Relaxed structures from a DFT study of interstitial H near the interface of amorphous HfO2 on amorphous Al2O3

They can include metastable forms and reference structures, such as a clean host or a free molecule. Learned potentials proposed many of the starting structures, and made any amorphous part.

A periodic cell (Al104HHf80O316, charge -1), relaxed in HSE06:
501
Lattice="11 11 0 -11 11 0 0 0 23.3476" pbc="T T T"
Al 3.314 7.168 0.005
Al 3.313 18.177 0.022
O 0.76 4.53 0.146
Hf 0.045 6.566 0.245
O 0.764 15.527 0.153
Hf 0.05 17.562 0.249
Hf 1.196 9.519 0.327
Hf 1.19 20.517 0.342
Hf -6.301 13.304 0.433
Hf 4.706 13.3 0.44
O -1.32 3.077 0.501
O 3.762 5.459 0.513
O -8.593 11.186 0.523
O 2.415 11.187 0.511
O -1.32 14.075 0.511
O 3.768 16.468 0.526
O -3.871 7.265 0.627
O 7.144 7.274 0.594
Hf -2.828 12.842 0.796
Hf 8.173 12.848 0.802
Hf -6.487 10.007 0.971
Hf 4.521 9.995 0.963
O 1.744 7.621 1.146
O -0.961 8.229 1.147
Hf -2.942 8.957 1.073
Hf 8.07 8.953 1.08
O 1.743 18.623 1.164
O -0.951 19.228 1.155
O -6.579 7.834 1.337
O 4.423 7.822 1.322
O -2.407 10.987 1.464
O 8.589 10.989 1.467
O -3.539 4.982 1.59
O -3.539 15.986 1.574
O 1.001 1.959 1.68
O 1.01 12.957 1.679
O -4.689 9.838 1.802
O 6.316 9.828 1.798
Hf -5.651 5.824 1.865
Hf 5.337 5.81 1.862
O -0.83 5.635 2.001
O -6.604 12.145 1.992
O 4.396 12.141 1.995
O -5.944 14.752 1.957
O 5.056 14.756 1.963
O -0.819 16.637 2.005
Hf 0.075 3.787 2.151
Hf 0.079 14.781 2.155
O 0.855 9.889 2.323
O 0.851 20.882 2.34
O -7.594 9.936 2.628
O 3.405 9.924 2.613
O -3.956 12.756 2.593
O 7.047 12.756 2.601
Hf 2.354 11.727 2.747
Hf -8.65 11.736 2.755
O 1.621 4.435 3.071
Hf 2.878 7.986 3.052
Hf -0.364 8.39 3.146
O 1.627 15.427 3.076
Hf 2.894 19.001 3.079
O -2.569 9.042 3.159
O 8.437 9.035 3.164
Hf -0.351 19.366 3.153
Hf -2.572 5.265 3.327
O 3.877 6.263 3.305
Hf -2.572 16.262 3.309
O 3.892 17.273 3.322
Hf -3.615 10.898 3.381
Hf 7.38 10.892 3.376
O -1.462 3.482 3.519
O -4.408 6.461 3.502
O -1.457 14.488 3.524
O -4.402 17.455 3.489
O 1.143 7.237 3.686
Hf -5.703 13.62 3.666
Hf 5.299 13.633 3.67
O 1.165 18.222 3.705
O -7.517 12.835 4.127
O 3.494 12.818 4.136
O -1.594 6.968 4.168
O -1.588 17.956 4.177
O -3.91 3.957 4.332
O -3.899 14.968 4.334
O -9.727 11.842 4.449
O 1.269 11.858 4.436
O -2.026 11.578 4.471
O 8.969 11.567 4.47
Hf 2.627 5.126 4.63
O -6.468 15.23 4.603
O 4.518 15.226 4.627
Hf 2.614 16.151 4.629
Hf -3.539 7.934 4.74
Hf 7.461 7.919 4.734
O 6.354 9.732 4.721
O -4.607 9.753 4.757
O 3.229 8.528 4.921
O -7.758 8.535 4.95
O -0.259 9.181 4.976
Hf 8.388 13.506 5.045
O -0.25 20.162 4.985
O 6.461 12.536 5.134
O -4.527 12.56 5.136
Hf -2.606 13.517 5.059
Hf -0.229 11.124 5.482
Hf 10.769 11.11 5.485
O 1.911 3.482 5.564
O 1.916 14.507 5.585
Hf -5.289 5.56 5.654
Hf -5.272 16.536 5.662
O -3.259 6.039 5.753
O -3.251 17.04 5.77
O -5.23 7.591 5.881
O 5.76 7.563 5.857
O 1.31 6.03 6.038
Hf 4.635 9.249 6.02
O -6.789 11.258 6.026
O -0.96 5.068 6.108
Hf -0.501 7.167 6.074
Hf -6.368 9.276 6.079
O 4.177 11.235 6.086
Hf -8.35 12.599 6.117
Hf 2.636 12.619 6.095
O -0.936 16.079 6.147
O 1.327 17.042 6.05
Hf -0.476 18.161 6.084
O -0.721 2.08 6.183
O -2.413 8.576 6.238
O 8.566 8.594 6.226
O -0.711 13.082 6.181
O 3.812 5.852 6.46
O 3.809 16.895 6.454
O -9.601 11 6.827
O 1.412 11.016 6.816
O -2.907 3.151 6.908
O -2.886 14.172 6.92
Hf 0.622 4.084 6.987
O -6.658 13.82 6.973
O 4.352 13.777 7.022
Hf 0.652 15.122 7.034
Hf -5.366 12.23 7.221
Hf 5.639 12.199 7.201
O 0.894 8.195 7.288
O 0.912 19.188 7.312
O -1.108 10.631 7.408
O 9.887 10.618 7.401
O -4.734 4.979 7.516
Hf -2.579 5.094 7.477
O -3.282 11.834 7.527
O 7.712 11.791 7.512
O -4.722 15.991 7.544
Hf -2.565 16.101 7.504
Hf -3.091 9.84 7.564
Hf 7.926 9.807 7.598
Hf 2.499 6.915 7.653
O -5.12 10.131 7.691
O 5.88 10.065 7.69
Hf 2.563 17.97 7.673
O 1.592 2.409 7.816
O 3.697 8.631 7.829
O 1.625 13.412 7.835
O -1.396 6.881 7.86
O -7.309 8.716 7.884
O -1.413 17.924 7.862
Hf -1.601 1.791 8.084
Hf -1.569 12.79 8.089
O 1.635 5.172 8.347
Hf 0.644 9.927 8.347
O -0.946 3.801 8.414
O -0.914 14.796 8.424
O 1.515 16.336 8.409
Hf 0.622 20.909 8.353
O -7.213 11.761 8.521
Hf -6.16 15.027 8.603
O 3.884 11.713 8.676
Hf 4.904 14.999 8.662
O 6.002 13.303 8.943
O -5.103 13.347 8.966
O 4.087 5.898 9.321
O -2.691 9.193 9.34
O 4.143 16.869 9.316
O -0.034 0.805 9.359
O 8.409 9.226 9.389
Hf 4.302 9.834 9.413
O 0.049 11.793 9.355
O -2.66 5.472 9.523
Hf -6.738 10.034 9.526
Hf -8.838 12.597 9.586
Hf 2.255 12.617 9.606
O -2.59 16.46 9.552
O -8.929 10.325 9.727
O 2.139 10.26 9.736
O 3.186 14.489 9.677
O 3.243 3.409 9.824
O 1.976 7.212 9.826
Hf -1.632 7.33 9.863
O -0.094 8.726 9.893
Hf -1.561 18.298 9.881
O 2.268 18.294 9.93
O -0.002 19.651 9.917
O -2.157 2.176 9.986
O 5.847 8.395 10.031
O -5.275 8.521 10.039
O -2.072 13.152 9.997
Hf 2.184 5.214 10.293
Hf 2.209 16.214 10.293
O -5.123 11.045 10.446
Hf -1.444 4.061 10.519
O 5.841 10.874 10.455
Hf -1.384 15.018 10.542
O 0.752 3.821 10.561
O 0.796 14.798 10.585
O -5.307 15.101 10.718
O 5.627 14.937 10.789
Hf 4.689 7.012 10.902
Hf -6.502 7.169 10.853
Hf 5.648 12.839 10.894
O -0.552 6.059 11.028
Hf -5.582 13.017 10.964
O -0.452 17.039 11.023
O 3.619 8.76 11.135
Hf -3.778 9.649 11.075
Hf 7.277 9.579 11.092
O -7.384 12.103 11.09
O 3.757 12.49 11.247
Hf -0.812 0.845 11.294
Hf 1.496 8.778 11.265
O -7.417 8.974 11.267
Hf -0.739 11.791 11.288
Hf 1.496 19.884 11.361
O -2.672 7.879 11.494
O -2.589 18.856 11.519
O 1.252 1.461 11.564
O 1.338 12.438 11.571
O -2.62 11.158 11.765
O 8.242 11.27 11.773
O -2.779 4.438 12.044
O 3.215 5.975 11.977
O -4.894 6.487 12.006
O 3.206 16.945 12.01
O -0.87 2.706 12.093
Al -4.51 4.749 12.052
O 6.233 6.436 12.086
O 0.072 10.079 12.112
O -0.8 13.646 12.112
O -2.675 15.439 12.085
Al -4.415 15.671 12.084
O -0.025 21.117 12.109
Al 0.839 3.165 12.22
Al 0.893 14.15 12.238
O -4.275 13.059 12.501
Al -8.235 12.171 12.678
Al 2.782 12.199 12.734
O 6.5 13.07 12.715
H -6.398 13.793 12.735
Al -0.277 6.257 12.775
O 1.114 7.412 12.817
Al -0.236 17.248 12.78
O 1.119 18.436 12.835
Al -3.559 7.336 12.967
O -4.219 9.094 12.999
O 6.867 9.063 13.02
Al -3.453 18.302 13.012
O 0.631 4.764 13.101
O 0.643 15.744 13.124
O -8.895 10.472 13.255
O 2.175 10.495 13.272
Al -2.81 12.313 13.302
Al 8.14 12.335 13.335
O 2.167 2.847 13.369
O 2.256 13.888 13.376
O -6.694 11.556 13.542
O -1.948 6.327 13.567
Al 2.748 6.616 13.612
O 4.307 11.632 13.638
O -1.894 17.329 13.599
Al 2.751 17.605 13.632
O -1.125 11.702 13.697
O 9.843 11.749 13.671
O -4.442 4.567 13.845
Al 0.387 10.647 13.885
Al -10.659 10.678 13.892
Al -5.426 12.728 13.917
O -4.378 15.519 13.878
Al -2.651 4.543 13.966
O -7.455 8.198 14
O 3.561 8.197 13.994
Al -2.585 15.514 14.002
Al -7.395 10.028 14.244
Al 5.661 12.541 14.208
O -2.361 2.813 14.297
Al 3.613 10.027 14.283
O -2.303 13.79 14.303
O -4.037 11.558 14.437
O 4.394 5.855 14.452
O 7.05 11.461 14.538
O 4.368 16.859 14.478
Al -4.201 9.813 14.628
Al 1.511 4.078 14.665
O -4.259 7.255 14.725
Al 6.849 9.697 14.677
Al 1.531 15.082 14.69
O 6.776 7.277 14.757
Al -0.778 2.117 14.93
O 0.888 12.188 14.928
Al -0.743 13.091 14.931
O 0.836 1.18 14.954
Al -6.1 7.531 15.011
Al 4.911 7.511 15.01
O 1.965 5.832 15.055
Al -5.624 15.57 15.106
Al 5.377 15.604 15.131
O 1.954 16.836 15.076
O -0.163 9.614 15.216
O -0.193 20.627 15.215
O -5.817 9.487 15.313
O 5.197 9.488 15.304
O -0.167 3.807 15.355
O -5.777 13.762 15.38
O 5.239 13.782 15.412
O -0.14 14.793 15.381
O -2.806 9.205 15.564
O 8.23 9.163 15.638
O -2.581 5.179 15.795
O 3.132 10.848 15.794
O -7.86 10.879 15.754
O -2.549 16.183 15.815
Al -2.814 7.32 15.856
Al -2.78 18.286 15.904
O 2.408 3.21 15.978
Al -8.794 12.368 16.024
Al 2.222 12.358 16.048
O 2.435 14.204 15.995
O -1.045 7.08 16.202
O -1.014 18.069 16.235
Al -1.682 10.4 16.335
O -1.335 12.19 16.333
O 9.618 12.207 16.32
Al -0.767 5.185 16.429
Al 9.323 10.409 16.36
Al 0.047 8.439 16.509
Al -0.731 16.174 16.456
Al 0.054 19.45 16.508
O -6.719 7.308 16.668
O 4.31 7.327 16.668
Al 2.281 6.254 16.793
Al 2.31 17.269 16.808
O -5.146 15.891 16.852
O 5.842 15.883 16.878
Al -6.653 10.317 16.995
Al 4.359 10.317 17.025
O 1.624 7.919 17.148
Al -5.473 13.35 17.131
Al 5.519 13.394 17.183
O 1.624 18.925 17.153
Al -3.376 4.678 17.327
O 0.724 5.513 17.335
O -3.742 13.844 17.347
Al -3.377 15.652 17.319
O 5.344 11.716 17.403
O 7.253 13.86 17.381
O 0.755 16.505 17.361
O -3.659 7.171 17.455
O -5.636 11.68 17.482
O -3.641 18.167 17.488
O -0.663 9.684 17.629
O -2.995 10.975 17.582
O 8.02 10.973 17.621
Al -2.48 12.644 17.551
Al 8.506 12.652 17.572
O -0.641 20.701 17.636
O -8.488 12.56 17.732
Al 2.558 3.392 17.767
Al -5.404 7.608 17.791
Al 5.614 7.613 17.799
O 2.507 12.561 17.757
Al 2.549 14.4 17.786
O 3.193 5.174 17.888
O 3.202 16.173 17.911
O -1.396 4.4 17.95
O -5.527 9.31 18.014
O 5.516 9.325 18.032
O -1.372 15.384 17.964
O -8.062 10.084 18.176
O 2.955 10.078 18.201
Al 4.91 4.973 18.422
O -6.572 14.165 18.379
O 4.419 14.167 18.427
Al 4.909 15.979 18.459
Al -4.225 10.328 18.632
Al 2.113 8.663 18.68
Al 6.846 10.276 18.689
Al 2.112 19.67 18.683
O 1.184 3.543 18.936
Al 0.172 5.035 19.009
O 1.189 14.543 18.961
Al 0.176 16.038 19.031
O -1.864 2.067 19.133
O -3.381 5.15 19.061
O -1.871 13.05 19.124
O -3.373 16.125 19.053
O -5.684 6.584 19.165
O 5.315 6.574 19.157
Al -3.012 7.023 19.246
Al -0.311 10.383 19.224
Al -8.306 11.52 19.23
Al -0.3 21.388 19.235
Al 2.689 11.515 19.252
Al -2.993 17.985 19.262
O -1.3 6.946 19.511
O -3.413 8.915 19.455
O 7.639 8.884 19.497
O -10.134 11.647 19.541
O 0.858 11.641 19.548
O -1.281 17.907 19.526
Al -2.178 3.862 19.58
Al -2.167 14.841 19.578
O 0.682 9.001 19.671
O 0.681 19.999 19.682
O 1.106 6.266 19.948
O 3.057 7.93 19.94
O 3.055 18.934 19.944
O 1.116 17.261 19.973
O -4.304 11.446 20.098
O 6.708 11.444 20.099
Al 1.014 2.315 20.193
Al 1.009 13.309 20.207
O -8.235 13.004 20.269
O 2.76 12.994 20.3
O -5.642 15.44 20.252
O 5.356 15.453 20.275
O -1.549 10.785 20.385
O 9.46 10.802 20.39
Al -7.015 14.227 20.375
Al 3.979 14.224 20.395
O -0.723 4.238 20.54
Al -0.003 7.571 20.45
O -7.22 10.656 20.521
O 3.793 10.653 20.53
Al -2.738 12.282 20.519
Al 8.27 12.296 20.527
Al 0.007 18.566 20.462
O -0.722 15.219 20.552
Al 2.685 6.322 20.767
O -3.158 14.048 20.848
Al 2.695 17.326 20.782
O 7.842 14.059 20.853
Al -5.266 6.117 20.973
Al 5.724 6.098 20.961
O -3.748 7.035 20.972
O -3.744 17.999 20.979
O 2.987 4.548 21.107
Al -7.021 8.905 21.139
Al 3.988 8.898 21.134
O 2.988 15.549 21.125
Al 7.25 8.736 21.202
Al -3.763 8.776 21.166
Al -5.724 11.325 21.25
Al 5.29 11.322 21.255
O -5.935 13.265 21.421
O 5.076 13.265 21.426
O -5.348 9.403 21.547
O 5.666 9.39 21.543
Al -4.607 14.5 21.631
Al 6.393 14.514 21.639
O -6.675 6.985 21.71
O 4.327 6.978 21.701
O 0.497 2.43 21.904
O 0.499 13.425 21.918
Al -1.462 10.638 22.129
Al 9.54 10.647 22.134
O 0.069 8.092 22.164
O 0.072 19.093 22.173
Al -0.617 3.885 22.349
O -2.519 12.027 22.298
O 8.477 12.031 22.304
O -4.58 5.127 22.391
O 1.944 6.361 22.415
O -2.629 9.331 22.421
O 8.388 9.328 22.428
Al -0.615 14.879 22.358
O -4.594 16.111 22.385
O 1.948 17.364 22.431
O -1.556 5.546 22.722
O -1.552 16.543 22.724
O -7.876 8.985 22.782
O 3.131 8.981 22.773
Al 2.51 4.583 22.884
O -10.929 10.964 22.889
O 0.07 10.955 22.88
Al 2.517 15.588 22.899
O -5.839 11.415 23.027
O 5.178 11.41 23.031
O -8.167 13.824 23.226
O 2.844 13.828 23.235
Al 1.355 1.582 23.288
Al -3.217 5.74 23.342
Al 1.369 12.587 23.288
O -4.374 13.739 23.29
O 6.63 13.75 23.297
Al -3.223 16.739 23.321
